Calculated properties

Sn$_2$InS$_4$ (Cmmm, #65); r2SCAN+rVV10; mass density: 4.78 g cm⁻³; signed distance to the hull of all other phases (positive above): 56 meV/atom; cohesive energy per atom: 3.66 eV/atom; DOS at the Fermi level: 0.25 per eV per atom